Computed values

| compound | space group | theory | shortest distance between two atoms [Å] |
|---|---|---|---|
| PtAgO2 | P2/m | DFT (r2SCAN) | 2.021 |
| lanthanum orthoantimonate | C2/c | hybrid DFT (HSE06) | 1.916 |
| HfNb2Sn | P21/m | DFT (r2SCAN) | 2.834 |
| Sr5Ca2 | C2/c | DFT-PBEsol | 4.006 |
| TaNi5 | C2/m | DFT (r2SCAN) | 2.479 |
| Pd5Al6 | C2/m | DFT (r2SCAN) | 2.568 |
| AuZn5 | P21/m | DFT (r2SCAN) | 2.601 |
| InGaS2Se | Cm | hybrid DFT (HSE06) | 2.323 |